Simulation summary

Calculations on BaMn2In2 in I4/mmm with PBEsol (remark: without LO-TO splitting) yield a highest Γ-point phonon frequency of 166 cm⁻¹.
With PET-MAD-S 1.6 (machine-learned potential), we obtain for LaRuPb in P4/nmm (remark: without LO-TO splitting) a highest Γ-point phonon frequency of 161 cm⁻¹.
Calculations on Ti6Ge2Pt in P-62m with PBEsol (remark: without LO-TO splitting) yield a highest Γ-point phonon frequency of 304 cm⁻¹.
Calculations on Pb2W2N5 in C2/m with PET-OMAD-S (machine-learned potential) (remark: without LO-TO splitting) yield a highest Γ-point phonon frequency of 917 cm⁻¹.